## Sc2InO (P63/mmc), temperature: 300, mass of: In, mass: 45.0
Boltzmann equation in r2SCAN, with In's mass set to 45 results
remark: without scattering by electrons; metallic, and in good metals electrons carry most of the heat; the lattice part leaves out scattering by electrons, so may be too high
mean lattice thermal conductivity at 300 K by the Boltzmann equation in r2SCAN, with one element's mass changed: 14.01 W/(m K)
lattice thermal conductivity in its best direction at 300 K by the Boltzmann equation in r2SCAN, with one element's mass changed: 15.81 W/(m K)
lattice thermal conductivity in its worst direction at 300 K by the Boltzmann equation in r2SCAN, with one element's mass changed: 10.43 W/(m K)
ratio of the best direction's lattice thermal conductivity to the worst's at 300 K by the Boltzmann equation in r2SCAN, with one element's mass changed: 1.52
mean lattice thermal conductivity with one isotope of each element at 300 K by the Boltzmann equation in r2SCAN, with one element's mass changed: 14.04 W/(m K)
lattice thermal conductivity along a at 300 K by the Boltzmann equation in r2SCAN, with one element's mass changed: 15.81 W/(m K)